{"formula": "KBS2", "sg": "R-3c", "xc": "r2SCAN+rVV10", "heat of formation [eV per atom]": -1.01}
{"formula": "Rb₂Mo₃As₃", "sg": "P-6m2", "xc": "r2SCAN+rVV10", "plasma frequency along the direction where it is highest [eV]": 2.56, "ωp,max/ωp,mid": 3.9}
{"formula": "MgMnBr₆", "sg": "R-3", "xc": "r2SCAN+rVV10, averaged at 300 K", "⟨mh*⟩ [m_e]": 1.14}
{"formula": "CsMgSb", "sg": "P63/mmc", "xc": "r2SCAN+rVV10", "static dielectric constant κ": 10.4}
{"formula": "NiRuIr₂", "sg": "I4/mmm", "case": "element: Ni", "xc": "r2SCAN, with a core hole", "mean Ni 2p3/2 core-level binding energy from core-hole calculations [eV]": 852.29, "ΔEB of Ni 2p3/2 (max − min over sites) [eV]": 0.00}
{"formula": "Cr₃C₂", "sg": "Cmcm", "xc": "PBEsol", "density [g cm⁻³]": 6.89, "Fermi-level density of states [per eV per atom]": 0.68, "lab value": "Cr3C2 (orthorhombic, Pnma): density 6.7 g/cm³ (X-ray density)"}
{"formula": "YCI", "sg": "C2/m", "xc": "PBEsol", "heat of formation [eV per atom]": -0.91}
{"formula": "HfBr₂Cl₂", "sg": "P2/c", "xc": "r2SCAN+rVV10", "calculated band-gap energy [eV]": 3.69}
{"formula": "TiP-type HfAs", "sg": "P63/mmc", "xc": "r2SCAN", "spin polarization of the current (negative for minority spin) [%]": 0.0}
{"formula": "ScHf2ZrN4", "sg": "P4/mmm", "xc": "r2SCAN", "heat of formation [eV per atom]": -2.01}
{"formula": "KTlO", "sg": "C2/m", "xc": "r2SCAN+rVV10", "minimum optical phonon frequency at q = 0 [cm^-1]": 55, "max. Gamma-point phonon frequency (incl. LO/TO splitting) [cm^-1]": 455, "frequency of the softest polar mode [cm^-1]": 121, "birefringence Δn at zero frequency": 0.89}
{"formula": "KAlTiO₄", "sg": "P6₃", "xc": "r2SCAN", "density [g cm⁻³]": 2.64, "energy relative to competing phases [meV/atom]": 13, "cohesive energy [eV per atom]": 5.98}